DFT results

Q: What does r²SCAN give for a (10-10)-oriented surface of C14 Os$_{2}$Zr (top layer Zr$_{2}$Os, then 2 Os)?
A: The surface energy is 2.93 J/m2.

Task: estimate the HSE result for a beryllium interstitial (Be$_\text{i}$) in orthorhombic BeSeO$_{3}$·H$_{2}$O (P2$_{1}$2$_{1}$2$_{1}$, #19).
Answer: transition level above valence band (+2/+1) 2.57 eV, transition level below conduction band (+2/+1) 4.01 eV, transition level above valence band (+1/0) 2.89 eV, transition level below conduction band (+1/0) 3.69 eV, transition level above valence band (0/-1) 4.38 eV and transition level below conduction band (0/-1) 2.19 eV

Task: estimate the r2SCAN with HSE06 band edges result for a substitutional cobalt impurity at the niobium site (Co$_\text{Nb}$) in orthorhombic AgNb$_{3}$O$_{8}$ (Ibam, #72) (Wyckoff position 8j (0.24, 0.23, 0)) (remark: further charges may be stable).
Answer: zero phonon line (electron capture at charge -1) 1.86 eV, relaxation energy (electron capture at charge -1) 0.69 eV, mean phonon energy (electron capture at charge -1) 49 meV, lower bound on the Huang Rhys factor (electron capture at charge -1) 13.9, classical barrier to nonradiative capture (electron capture at charge -1) 0.50 eV and emission peak if radiative (electron capture at charge -1) 1.17 eV

Task: estimate the r²SCAN result for the (010) surface of Zr3AlC (Cmcm) (ending in 2 Al over 2 Zr and, on the other side, ending in 2 Zr over Zr).
Answer: mean surface energy 1.96 J/m² and mean tensile surface stress averaged over directions 1.5 N/m